DFT results

HSE06 gives Ga4SiO4 (space group I-4, no. 82) a calculated lowest direct band-gap energy E_dir of 2.500 eV.